DFT results

| compound | system | functional | remark | Zn 2p3/2 XPS peak position on a binding-energy scale zeroed at the adsorbate-free surface's vacuum level and calibrated with one measured line [eV] |
|---|---|---|---|---|
| hydroxylated wurtzite ZnO(0001), with 5.6 bridging OH per nm² | surface Zn atom (bonded to 4 O; 1.2 Å below the adsorbate-free surface's top heavy atom; one of 3 alike) beside reacted SiCl4 (split into Cl3Si (on O) and Cl (on Zn)), coverage 0.92 per nm² | HSE06 ΔSCF on r2SCAN+rVV10 geometries | its lab check passed, but had no case like this; the slab has an unscreened polarization field; the slab's own field lowers the top's lines by roughly 0.2 eV against the substrate's; its calibration, in a metal, may not carry over; other products may be lower | 1024.68 |
| bare non-crystalline InGaZnO4 | surface Zn atom (bonded to H and 3 O; 1.4 Å below the adsorbate-free surface's top heavy atom) beside reacted SiH3(NiPr2) (split into C6H16NSi (on Ga and O) and H (on Zn)), at a coverage of 0.86/nm² | PBEsol ΔSCF on r2SCAN+rVV10 geometries | its lab check passed, but had no case like this; one small patch, and a learned potential made the glass; its calibration, in a metal, may not carry over; other products may be lower | 1026.84 |